Simulation summary

orthorhombic Ru6TaZn3Zr2 in Cmmm; rev-vdW-DF2 (remark: doubtful: it includes the strain energy of another functional's geometry); formation energy: -0.30 eV per atom
Ta3B2 in P4/mbm; r2SCAN+D3(BJ)+SOC; formation energy: -0.76 eV per atom
Zr2CSb in R-3m; DFT-HSE06 (remark: doubtful: it includes the strain energy of another functional's geometry); formation energy: -0.86 eV per atom
Hf2Te in I4/mmm; TM; formation energy: -0.42 eV per atom
tetragonal CuGaNiPd in I-4m2; DFT-HSE06; formation energy: -0.43 eV per atom
Zn2ZrN2 in P-3m1; DFT-HSE06; formation energy: -0.62 eV per atom
triclinic Hg2I2P in P-1; r2SCAN+D3(BJ); formation energy: -0.35 eV per atom
hexagonal Hf5Zn in P-62m; DFT-PBEsol; formation energy: 0.00 eV per atom